Computed values

Calculations on an O atom (bonded to 1 In and 3 Zn; 2.89 Å from the defect) at interstitial H (charge -1; as a hydroxyl; nearest metals Zn at 2.4 Å, Zn at 2.4 Å, Zn at 2.5 Å, Zn at 2.5 Å and Ga at 2.6 Å) in a-InGaZnO$_{4}$ (low density, 4.75 g/cc) with r²SCAN (remark: not checked against measurements; a learned potential made the glass; it may ionize in a larger cell; metals trap two of the electrons, and in HSE06 such forms are almost never as stable as charge +1; without the cell's charged background, about 0.2 eV higher per unit of positive charge; with the core hole its sign may differ) yield an initial-state O 1s core-level shift (CLS) from the mean O binding energy in the defect-free film of 0.07 eV and an O 1s binding energy shift without final-state effects, relative to the same atom in the absence of the defect of -0.04 eV. With HSE06 ΔSCF on r²SCAN+rVV10 geometries, we obtain for a C atom (in C11H20O2; bonded to H and 2 C) of reacted 2,2,6,6-tetramethyl-3,5-heptanedione (enol) (turned into C12H23O2 (with CH3 from the slab, on Si)) on CH$_{3}$-terminated amorphous SiO$_{2}$ (4.1 Si-CH$_{3}$ nm⁻²) (θ = 0.34 nm⁻²) (remark: its lab check passed, but had no case like this; one small patch, and a learned potential made the glass; other products may be lower) a C 1s BE (vs. E$_{vac}$ of the adsorbate-free surface, one-point calibration to experiment) of 288.51 eV.